{"formula": "Y2PdGe", "sg": "Amm2", "xc": "PBEsol+DMFT", "largest lasting magnetic moment of any d shell in the paramagnetic regime [μB]": 0.000, "max. instantaneous d moment [μB]": 0.764, "m*/m_band": 1.003}
{"formula": "PdPtSi", "sg": "F-43m", "xc": "PBEsol+DMFT", "largest lasting magnetic moment of any d shell in the paramagnetic regime [μB]": 0.000, "max. instantaneous d moment [μB]": 0.755, "m*/m_band": 1.012}
{"formula": "NbTaLi2O4", "sg": "P-3m1", "case": "(2,2) superlattice", "xc": "PBEsol+DMFT", "largest lasting magnetic moment of any d shell in the paramagnetic regime [μB]": 0.023, "max. instantaneous d moment [μB]": 1.510}
{"formula": "AlCrBi2O6", "sg": "R3", "xc": "PBEsol+DMFT", "largest lasting magnetic moment of any d shell in the paramagnetic regime [μB]": 2.905, "max. instantaneous d moment [μB]": 3.042}